First-principles data

1. MnFeTe2 (001) [#115], Te termination above MnFe: r2SCAN+rVV10 outward shift δz of outer Te atoms with respect to mid-slab 0.01 Å
2. BaAl4S7 (010) [#31], Ba (out of BaS3) termination above 3 S (out of BaS3) and 2 Al: r2SCAN outward shift δz of outer Ba atoms with respect to mid-slab -0.85 Å